Computed values

| compound | symmetry | system | functional | electronic DOS in a window of about ±0.4 eV centered on the Fermi energy [states/eV per atom] |
|---|---|---|---|---|
| hexagonal SrZn2 | P6/mmm | In_Zn center, on 1 of 24 sublattice sites | HSE06 hybrid DFT | 0.599 |
| tetragonal Ag12Au3Cu | P4/mmm | Pb_Ag center (site 1 of 5), on 1 of 24 sublattice sites | GAM | 0.314 |
| tetragonal Ag9GaZn2 | P4/mmm | In_Zn center, on 1 of 4 sublattice sites | r2SCAN meta-GGA | 0.287 |
| orthorhombic C2Ge6Si7Sn | Imm2 | - | HISS | 0.093 |
| CuAu-type IrNb | - | Ni_Nb center, on 1 of 16 sublattice sites | HSE06 hybrid DFT | 0.525 |
| hexagonal CaMg14Zr | P-6m2 | neutral Ca_Mg center (next to 2 Ca and 10 Mg), periodic cell with 32 atoms | DFT-LDA | 0.578 |
| tetragonal CoNb4P | P4/mcc | B_P center, on 1 of 4 sublattice sites | DFT (PBEsol) | 0.889 |
| triclinic Ca3In4Mg7 | P-1 | neutral Ca_Mg center (next to 2 Ca, 3 In and 5 Mg), periodic cell with 28 atoms | TM | 0.503 |